Calculated properties

crystal & symmetry & theory & result \\
\hline
Mg2Br3I & P3m1 & PBE+D3(BJ) & hole mass (harmonic mean over directions) 0.581 m_e; shear modulus (Hill average) 11.77 GPa; Young's modulus (Hill average) 29.47 GPa; elastic constant C11 58.47 GPa; elastic constant C12 16.24 GPa \\
MgZnSe$_2$ & Cm & DFT-r2SCAN & hole mass (harmonic mean over directions) 0.456 m_e \\